Mg₄ZrNb₃N₈ (R3̄m, #166) by SCAN → density of states within about 0.4 eV of the Fermi level 0.267 states/eV per atom
AuNiBi2 (P-3m1), neutral Bi vacancy, 36-atom cell, from the pure elements by DFT-PBEsol (remark: doubtful) → defect formation energy 1.67 eV
Eu3Bi2S4F4 (I4/mmm), sheet, 1 layer by rVV10 → energy of formation -2.39 eV/atom
Y₄CuIn (P2₁/m, #11) by mBEEF → density of states within about 0.4 eV of the Fermi level 0.913 states/eV per atom
B2 PdCu, lutetium dopant on a palladium site (Lu_Pd), 1 of 16 replaced by OFR2 → density of states within about 0.4 eV of the Fermi level 0.496 states/eV per atom
TaMoS₄ (R3m, #160), antimony dopant on a tantalum site (Sb_Ta), 1 of 4 replaced by DFT (LDA) (remark: doubtful) → density of states within about 0.4 eV of the Fermi level 0.261 states/eV per atom
Rh5Ni4 (I4/mmm), (001) surface, 5.5 Å film by DFT-PBEsol → work function 5.11 eV
TiWPt₂Si₄ (P4/mmm, #123) by DFT-r2SCAN → density of states within about 0.4 eV of the Fermi level 0.446 states/eV per atom